clean tungsten (110) surface, reaction Mo(NtBu)2(NMe2)2 → Mo(NtBu)2(NMe2)* + NMe2* (Mo(NtBu)2(NMe2)2 = bis(tert-butylimido)bis(dimethylamido)molybdenum) at a full inhibitor layer of butylphosphonic acid (bound by BuPO3H2 → PC4H10O3* + ½ H2; 5.4 per nm²), at a gas pressure of 10 Pa, in a 1.48 nm² simulation cell
functional: transition-state theory on optB88-vdW//r2SCAN+rVV10
remark: not checked against measurements; a surface atom is drawn up, over an unknown barrier; from a constrained structure, not a true saddle; its electronic state is in doubt; with estimated vibrations
base-10 logarithm of the unimolecular rate constant from the adsorbed state in s⁻¹ at 250 °C: -95.3

a-Si3N4 slab terminated by NH2 (4.3 nm⁻²) and NH (4.3 nm⁻²), reaction [C7H5O2]* + MoCl5 → Cl* + [C7H5O2]MoCl4 at a full inhibitor layer of benzoic acid (bound by PhCOOH + NH2* → C7H5O2* + NH3; 4.3 per nm²), less one molecule per cell,, at a gas pressure of 10 Pa, in a 1.16 nm² simulation cell
functional: transition-state theory on rev-vdW-DF2//r2SCAN+rVV10
remark: not checked against measurements; its edge-sharing tetrahedra may be unusually reactive; one patch of a glass that a learned potential made; the slab has a lower form; with estimated vibrations
base-10 logarithm of the unimolecular rate constant from the adsorbed state in s⁻¹ at 400 °C: -5.1

amorphous SiO2 with 4.1 OH per nm², reaction O-H* + RuO4 → O-RuO3(OH)* at a full inhibitor layer of pivalic acid (bound by tBuCOOH + OH* → C5H9O2* + H2O; 2.8 per nm²), less one molecule per cell,, 1.45 nm² cell, gas at 10 Pa
functional: transition-state theory on optB88-vdW//r2SCAN+rVV10
remark: not checked against measurements; one patch of a glass that a learned potential made; the slab has a lower form; with estimated vibrations
base-10 logarithm of the unimolecular rate constant from the adsorbed state in s⁻¹ at 250 °C: -0.9

clean ruthenium (0001) surface, reaction [C2H5O]* + Ru(dmbd)(CO)3 → [C2H5O]Ru(dmbd)(CO)2* + CO (Ru(dmbd)(CO)3 = tricarbonyl(2,3-dimethylbutadiene)ruthenium) at a full inhibitor layer of ethanol (bound by EtOH → C2H5O* + ½ H2; 5.7 per nm²), at a gas pressure of 10 Pa, in a 1.57 nm² simulation cell
functional: transition-state theory on optB88-vdW//r2SCAN+rVV10
remark: not checked against measurements; a spectator ligand has slipped on or left its metal; an unconfirmed saddle; with estimated vibrations
base-10 logarithm of the unimolecular rate constant from the adsorbed state in s⁻¹ at 250 °C: -10.7

amorphous WO3 surface bearing 4.1 OH groups per square nanometer, a model of the native oxide on W metal, reaction O-H* + Hf(NMe2)4 → O-Hf(NMe2)3* + HNMe2 (with further changes of bonds; Hf(NMe2)4 = tetrakis(dimethylamido)hafnium), at a gas pressure of 10 Pa, in a 1.46 nm² simulation cell
functional: transition-state theory on optB88-vdW//r2SCAN+rVV10
remark: r2SCAN+rVV10 missed its lab check on sticking probabilities; an upper limit; from a constrained structure, not a true saddle; one patch of a glass that a learned potential made; with estimated vibrations
base-10 logarithm of the unimolecular rate constant from the adsorbed state in s⁻¹ at 250 °C: 5.1

amorphous Al2O3 with 7.2 OH per nm², reaction C3H9Si* + H2 → C3H10Si + H* at a full inhibitor layer of chlorotrimethylsilane (bound by SiMe3Cl + H* → SiC3H9* + HCl; 2.7 per nm²), 1.11 nm² cell, gas at 10 Pa
functional: transition-state theory on rev-vdW-DF2//r2SCAN+rVV10
remark: r2SCAN+rVV10 missed its lab check on layers' densities and losses; one patch of a glass that a learned potential made; the slab has a lower form; with estimated vibrations
base-10 logarithm of the unimolecular rate constant from the adsorbed state in s⁻¹ at 250 °C: -11.0

bare TiN(100), reaction [C5H7O2]* + Ru(chd)(CO)3 → [C5H7O2]Ru(chd)(CO)2* + CO (Ru(chd)(CO)3 = tricarbonyl(1,3-cyclohexadiene)ruthenium) at a full inhibitor layer of acetylacetone (enol) (bound by Hacac → C5H7O2* + ½ H2; 3.4 per nm²), less one molecule per cell,, 1.78 nm² cell, gas at 10 Pa
functional: transition-state theory on optB88-vdW//r2SCAN+rVV10
remark: not checked against measurements; from a constrained structure, not a true saddle; its electronic state is in doubt; with estimated vibrations
base-10 logarithm of the unimolecular rate constant from the adsorbed state in s⁻¹ at 250 °C: -9.7

a-HfO2 with an OH site density of 6.7 sites/nm², reaction C5H13O2Si* + H2O → C5H14O3Si + H* at a full inhibitor layer of trimethoxy(propyl)silane (bound by Si(nPr)(OMe)3 + H* → SiC5H13O2* + CH4O; 2.5 per nm²), at a gas pressure of 10 Pa, in a 1.19 nm² simulation cell
functional: transition-state theory on optB88-vdW//r2SCAN+rVV10
remark: r2SCAN+rVV10 missed its lab check on layers' densities and losses; a higher saddle may lie on the way; one patch of a glass that a learned potential made; with estimated vibrations
base-10 logarithm of the unimolecular rate constant from the adsorbed state in s⁻¹ at 250 °C: -1.6

a-Ta2O5 with an OH site density of 4.7 sites/nm², reaction O-H* + Ru(tmm)(CO)3 → O-Ru(CO)3(tmm·H)* (Ru(tmm)(CO)3 = tricarbonyl(trimethylenemethane)ruthenium) at a full inhibitor layer of (dimethylamino)trimethylsilane (bound by SiMe3(NMe2) + H* → SiC3H9* + C2H7N; 3.9 per nm²), at a gas pressure of 10 Pa, in a 1.27 nm² simulation cell
functional: transition-state theory on optB88-vdW//r2SCAN+rVV10
remark: not checked against measurements; a structure isn't fully relaxed; from a constrained structure, not a true saddle; one patch of a glass that a learned potential made; the slab has a lower form; with estimated vibrations
base-10 logarithm of the unimolecular rate constant from the adsorbed state in s⁻¹ at 250 °C: -45.9